- AlAsSe3 [P2_1, no. 4]: r2SCAN+rVV10 static dielectric constant for point-charge screening 15.4
- barium strontium vanadium nitride BaSrV4N8 [P-31m, no. 162]: DFT-r2SCAN static dielectric constant for point-charge screening 17.5
- SrLaMgTaO6 [Pc, no. 7]: DFT-r2SCAN static dielectric constant for point-charge screening 24.4
- Mg3HgTe4 [P-43m]: r2SCAN+rVV10 static dielectric constant for point-charge screening 10.0
- SrIn2Te2Se2 [Cccm, no. 66]: r2SCAN+rVV10 static dielectric constant for point-charge screening 13.7
- Ca6N2Te3 [R-3c]: r2SCAN+rVV10 static dielectric constant for point-charge screening 13.8
- HoTaO4 [C2/c]: DFT-r2SCAN static dielectric constant for point-charge screening 17.6
- BaGa2As2 [P21/c]: r2SCAN+rVV10 static dielectric constant for point-charge screening 19.4